First-principles data

shorted MIM capacitor with a monoclinic (P21/c) ZrO2(001) dielectric and Ru(0001) electrodes, 8 cation planes thick, clamped to the polar phase's lattice, twofold axis a along the polar phase's long axis, hcp Ru strained to fit the film, abrupt single-domain model by PBEsol on r2SCAN+rVV10 geometries (remark: not checked against measurements; the electrode is strained by up to 5.5%) → E − E_polar for the same capacitor stack -42 meV per formula unit, part of the energy relative to the polar capacitor that comes from the two interfaces and the field 0.04 J/m²
shorted Mo(110)/t-ZrO2(100) (P42/nmc)/Mo(110) capacitor, 8 cation planes thick, clamped to the polar phase's lattice, pseudocubic indices, fourfold axis in the plane along the polar phase's long axis, bcc Mo strained to fit the film, abrupt single-domain model by RPBE on r2SCAN+rVV10 geometries (remark: not checked against measurements) → E − E_polar for the same capacitor stack 51 meV per formula unit, part of the energy relative to the polar capacitor that comes from the two interfaces and the field 0.08 J/m²
a shorted capacitor of tetragonal (P42/nmc) HfO2 (100) between Si-ended CoSi2(001) electrodes, 8 cation planes thick, clamped to the polar phase's lattice, pseudocubic indices, fourfold axis in the plane along the polar phase's long axis, fluorite-type CoSi2 strained to fit the film, abrupt single-domain model by RPBE on r2SCAN+rVV10 geometries (remark: not checked against measurements; the electrode is strained by up to 5.6%; the film's middle turned polar) → E − E_polar for the same capacitor stack 0 meV per formula unit
a shorted capacitor of tetragonal (P42/nmc) Hf0.5Zr0.5O2 (100) between W(110) electrodes, 8 cation planes thick, ordered alloy, clamped to the polar phase's lattice, pseudocubic indices, fourfold axis in the plane along the polar phase's long axis, bcc W strained to fit the film, abrupt single-domain model by PBEsol on r2SCAN+rVV10 geometries (remark: not checked against measurements) → E − E_polar for the same capacitor stack 61 meV per formula unit, part of the energy relative to the polar capacitor that comes from the two interfaces and the field 0.01 J/m²
shorted capacitor of monoclinic (P21/c) ZrO2 (001) between Ti-ended TiN(111) electrodes, 8 cation planes thick, clamped to the polar phase's lattice, twofold axis a along the polar phase's long axis, rock-salt TiN strained to fit the film, abrupt single-domain model by spin-polarized r2SCAN+rVV10 on geometries relaxed without spin (remark: not checked against measurements) → E − E_polar for the same capacitor stack 2 meV per formula unit
shorted capacitor of monoclinic (P21/c) Hf0.5Zr0.5O2 (001) between Ti-ended TiN(111) electrodes, 8 cation planes thick, ordered alloy, clamped to the polar phase's lattice, twofold axis a along the polar phase's long axis, rock-salt TiN strained to fit the film, abrupt single-domain model by PBEsol with a finer k-mesh on r2SCAN+rVV10 geometries (remark: not checked against measurements; the reference film became distorted at an interface) → E − E_polar for the same capacitor stack 0 meV per formula unit
shorted MIM capacitor with a monoclinic (P21/c) HfO2(001) dielectric and W(110) electrodes, 8 cation planes thick, clamped to the polar phase's lattice, twofold axis a along the polar phase's long axis, bcc W strained to fit the film, abrupt single-domain model by r2SCAN+rVV10 (remark: not checked against measurements) → E − E_polar for the same capacitor stack 1 meV per formula unit, part of the energy relative to the polar capacitor that comes from the two interfaces and the field 0.39 J/m²
shorted capacitor of monoclinic (P21/c) Hf0.5Zr0.5O2 (001) between Si-ended CoSi2(001) electrodes, 8 cation planes thick, ordered alloy, clamped to the polar phase's lattice, twofold axis a along the polar phase's long axis, fluorite-type CoSi2 strained to fit the film, abrupt single-domain model by PBEsol with a finer k-mesh on r2SCAN+rVV10 geometries (remark: not checked against measurements; the electrode is strained by up to 5.1%) → E − E_polar for the same capacitor stack -31 meV per formula unit
shorted Mo(110)/t-HfO2(100) (P42/nmc)/Mo(110) capacitor, 8 cation planes thick, clamped to the polar phase's lattice, pseudocubic indices, fourfold axis in the plane along the polar phase's long axis, bcc Mo strained to fit the film, abrupt single-domain model by LDA on r2SCAN+rVV10 geometries (remark: not checked against measurements) → E − E_polar for the same capacitor stack 58 meV per formula unit, part of the energy relative to the polar capacitor that comes from the two interfaces and the field -0.22 J/m²